Calculated properties

formula & case & functional & remark & Ga–C bond length [angstrom] & length of the shortest bond from gallium to surface chlorine [angstrom] & d$_{max}$(Ga–Cl_surf) [angstrom] & height above the topmost non-hydrogen atom of the adsorbate-free surface [angstrom] \\
\hline
Si$_{0.5}$Ge$_{0.5}$(100)-(2×1) with the dangling bond of every dimer atom saturated by one Cl & Ga atom (in C4H10Ga; bonded to 2 C, and to 2 Cl of the surface) of reacted GaEt3 (split into C4H10ClGa (with Cl from the slab, on Cl) and C2H5 (on Ge)), surface coverage 0.82 nm⁻² & r2SCAN+rVV10 & one random arrangement of the alloy; other products may be lower & 1.96 & 2.28 & 2.53 & 1.3 \\